Computed values

Task: estimate the r²SCAN+rVV10 result for the reaction O-H* + MoCl5 → O-MoCl4* + HCl at a full inhibitor layer of bis(dimethylamino)dimethylsilane (bound by SiMe2(NMe2)2 + H* → SiC4H12N* + C2H7N; 0.7 per nm²) on SiOCH model surface of methylated a-SiO2 (2.8 Si-CH3/nm², 1.4 OH/nm²) (1.45 nm² cell) (remark: its electronic state is in doubt; one patch of a glass that a learned potential made; the slab may have a lower form).
Answer: Bader charge of the reacting O atom at the transition state -1.39 e, Bader charge of the reacting H atom at the transition state 0.48 e, Bader charge of the reacting Mo atom at the transition state 2.13 e and Bader charge of the reacting Cl atom at the transition state -0.46 e

Task: estimate the optB88-vdW//r²SCAN+rVV10 result for the reaction [C4H9O3P]H* + MoCl5 → [C4H9O3P]MoCl4* + HCl at a full inhibitor layer of butylphosphonic acid (bound by BuPO3H2 → PC4H10O3* + H*; 3.8 per nm²) on clean (001) surface of C54-TiSi2 (1.57 nm² cell) (remark: not checked against measurements; the separated products may be too high; the slab has a lower form).
Answer: reaction energy between isolated reactants and isolated products -0.01 eV